Simulation summary

Within r2SCAN, the Sc2FeRh5B2(310) surface (P4/mbm, tetragonal) is found to have a surface energy γ of 2.40 J m-2.
Within r2SCAN, NiSc3AlS7 (P63) is found to have a calculated E_gap of 1.61 eV.